Computed values

RS-DDH gives Pb3O4 [P21/c] a calculated band gap of 3.28 eV. In experiments on Pb3O4 (P42/mbc), the band gap is 2.1 eV (n-type).
rMS-RPBEl gives BaMgTe2 [R-3m] a volume of 35.1 Å³ per atom.
PBEsol predicts that CdPbGeO4 [Pmc21] (remark: without LO-TO splitting) has a highest phonon wavenumber at q = 0 (without LO–TO splitting) of 500 cm⁻¹.
r2SCAN+SOC predicts that InAlB2SbP3 [Pmm2] has a ΔEf of -0.03 eV atom⁻¹.
HSE06 predicts that K2Li2SSe [P4mm] has a volume of 23.0 Å³ per atom.
r2SCAN+rVV10 predicts that 1T-PdS2 [P-3m1] has a DOS near EF (about ±0.4 eV) of 0.301 states/eV per atom.
HSE06 predicts that TaZnRhAl [F-43m] has a calculated band gap of 0.00 eV.
LDA gives B2 ScPt [Pm-3m] a calculated band gap of 0.00 eV. Experiment gives it a band gap of 0 eV (CsCl type, a metal, no gap).
PBEsol predicts that LiCa2Mg3Au6 [Cmmm] (remark: doubtful: it relaxed to a cell whose proportions differ from the given one's by over 8%) has a DOS near EF (about ±0.4 eV) of 0.339 states/eV per atom, an ω_max(Γ) of the simulation cell of 287.7 cm⁻¹ and a ΔE_mix vs. P4/mmm CaMgAu2 and P4/mmm LiMgAu2 of 20.70 meV/atom.
HSE06 gives Sn2Pb3Se2Te3 [R3m] a calculated band gap of 0.56 eV.
OFR2 predicts that Hf2SnSSe5 [P3m1] has a mh* (harmonic average over directions) of 0.304 m₀.
PBEsol gives MgHgS2 [R-3m] ((0001) in-plane biaxial strain of +1%, no out-of-plane cell relaxation) a static k value of 8.7.
PET-MAD-S 1.6 (machine-learned potential) predicts that Cd4Zn3S5Te2 [R3m] has a volume of 25.2 Å³ per atom.
PBEsol predicts that Ta3CN2 [Amm2] (remark: without LO-TO splitting) has a highest phonon wavenumber at q = 0 (without LO–TO splitting) of 760 cm⁻¹.
r2SCAN gives SrPb3S4 [R-3m] (+1% uniaxial strain along [1-100], other dimensions held) a calculated smallest direct gap of 1.255 eV.
HISS predicts that Pb3Zn3Te4Se2 [P1] (remark: doubtful: it includes the strain energy of another functional's geometry) has a ΔE_mix vs. R3m PbZnSe2 and R3m PbZnTe2 of 4.885 meV/atom.